Computed values

DFT (PBEsol) run on NiAu2Zn, slab cut parallel to the (110) plane, about 8 Å thick, with Pd for the outermost Au (remark: doubtful) finished: density of states within about 0.2 eV of the Fermi level = 0.607 states/eV per atom
SOGGA run on NpAsS in P4/nmm finished: density of states within about 0.2 eV of the Fermi level = 1.780 states/eV per atom, spin polarisation near the Fermi level = 84.54 %, largest spin moment on one atom = 3.533 μB
WC run on Sc3Pd2Al3Si in P-62m, (10-10)-oriented surface, 18.4 Å film finished: density of states within about 0.2 eV of the Fermi level = 0.501 states/eV per atom
DFT (PBEsol) run on Y2Ni6B, slab cut parallel to the (111) plane, about 9 Å thick (on the ordered crystal's own axes) finished: density of states within about 0.2 eV of the Fermi level = 0.525 states/eV per atom
r2SCAN meta-GGA run on Ti6Sn2O in Fm-3m, (111)-oriented surface, 4.8 Å film finished: density of states within about 0.2 eV of the Fermi level = 1.128 states/eV per atom
r2SCAN meta-GGA run on TiTa2 in I4/mmm, (110) surface, 13.9 Å film finished: density of states within about 0.2 eV of the Fermi level = 1.496 states/eV per atom
HSE03 run on CaAuCuGe2 in I-4m2, (100)-oriented surface, 6.3 Å film finished: density of states within about 0.2 eV of the Fermi level = 0.287 states/eV per atom
HSE12s+SOC run on Heusler HfNi2Al in Fm-3m finished: density of states within about 0.2 eV of the Fermi level = 0.503 states/eV per atom, mean Fermi velocity = 4.723 10⁵ m/s
rev-vdW-DF2 run on SrMg2PtGa in I4mm, (100)-oriented surface, 8.7 Å film finished: density of states within about 0.2 eV of the Fermi level = 0.563 states/eV per atom
DFT-LDA run on TiZn in P4/mmm, (101)-oriented surface, 4.5 Å film finished: density of states within about 0.2 eV of the Fermi level = 1.613 states/eV per atom
r2SCAN+D3(BJ)-ATM+SOC run on Sc4Ir2Rh in R-3m finished: density of states within about 0.2 eV of the Fermi level = 0.541 states/eV per atom
DFT (PBEsol) run on TiGe, slab cut parallel to the (001) plane, about 9 Å thick, with Hf for the outermost Ti finished: density of states within about 0.2 eV of the Fermi level = 0.386 states/eV per atom
DFT (PBEsol) run on Au4Al in I4/m, (101) surface, 11.6 Å film finished: density of states within about 0.2 eV of the Fermi level = 0.312 states/eV per atom
optB88-vdW run on Ti2NbC2N in I4mm, (110)-oriented surface, 13.0 Å film finished: density of states within about 0.2 eV of the Fermi level = 0.377 states/eV per atom
DFT (PBEsol) run on HfTi2V2N5 in I4/mmm, (110) surface, 8.5 Å film finished: density of states within about 0.2 eV of the Fermi level = 0.580 states/eV per atom
BEEF-vdW run on PtAgCu2 in R-3m, (11-20) surface, 6.8 Å film (remark: doubtful) finished: density of states within about 0.2 eV of the Fermi level = 0.443 states/eV per atom
r2SCAN meta-GGA run on Ba2In3Bi2, (100) film, about 12 Å thick (on the ordered crystal's own axes) finished: density of states within about 0.2 eV of the Fermi level = 0.494 states/eV per atom
HISS run on Ti2NbAl5 in I4/mmm finished: density of states within about 0.2 eV of the Fermi level = 0.375 states/eV per atom
vdW-DF3-opt1 run on Ba2AuN2 in C2/c, (010) surface, 8.5 Å film finished: density of states within about 0.2 eV of the Fermi level = 0.597 states/eV per atom
DFT (PBEsol) run on Ti2VSi2Ge in Cmmm, (010)-oriented surface, 12.8 Å film finished: density of states within about 0.2 eV of the Fermi level = 0.653 states/eV per atom
HSE06 hybrid DFT run on Ag3Sn, slab cut parallel to the (100) plane, about 9 Å thick ({11-20} on the underlying hexagonal axes), with Cu for the outermost Ag (remark: doubtful) finished: density of states within about 0.2 eV of the Fermi level = 0.370 states/eV per atom
DFT (PBEsol) run on Mg4RhNi in P4/mmm, (110)-oriented surface, 6.6 Å film (remark: doubtful) finished: density of states within about 0.2 eV of the Fermi level = 0.626 states/eV per atom
r2SCAN+SOC run on ordered W0.5Mo0.5 in Fd-3m, (111)-oriented surface, 7.3 Å film finished: density of states within about 0.2 eV of the Fermi level = 0.815 states/eV per atom
HSE06 hybrid DFT run on Co6PdNi in P3m1, (11-20)-oriented surface, 6.3 Å film (remark: doubtful: the cells may be in different spin or electronic states, so their differences needn't come from the stated change) finished: density of states within about 0.2 eV of the Fermi level = 0.188 states/eV per atom, spin polarisation near the Fermi level = 5.86 %, largest spin moment on one atom = 2.218 μB
MS-B86bl run on Au2GaSn2 in Cmc21 finished: density of states within about 0.2 eV of the Fermi level = 0.250 states/eV per atom
HSE06 hybrid DFT run on Mn3Co4Ga in I4/mmm, (100)-oriented surface, 7.9 Å film finished: density of states within about 0.2 eV of the Fermi level = 0.227 states/eV per atom, spin polarisation near the Fermi level = 26.59 %, largest spin moment on one atom = 3.989 μB
DFT (PBEsol) run on ScIrO4 in P21/c, (001)-oriented surface, 7.0 Å film finished: density of states within about 0.2 eV of the Fermi level = 0.695 states/eV per atom
AM05 run on La5InSe4 in I4/m, (110) surface, 13.7 Å film finished: density of states within about 0.2 eV of the Fermi level = 0.469 states/eV per atom
PBEsol+SOC run on CeCu2Si2, (100) film, about 8 Å thick finished: density of states within about 0.2 eV of the Fermi level = 2.097 states/eV per atom
DFT-LDA run on MnFe2Pt8 in C2/m, (001)-oriented surface, 11.8 Å film finished: density of states within about 0.2 eV of the Fermi level = 0.907 states/eV per atom, spin polarisation near the Fermi level = -7.56 %, largest spin moment on one atom = 3.624 μB
r2SCAN meta-GGA run on Ta2AuAl, (110) film, about 8 Å thick, with Ga for the outermost Al finished: density of states within about 0.2 eV of the Fermi level = 0.715 states/eV per atom
DFT-LDA run on ZrPd2In, slab cut parallel to the (110) plane, about 7 Å thick finished: density of states within about 0.2 eV of the Fermi level = 0.785 states/eV per atom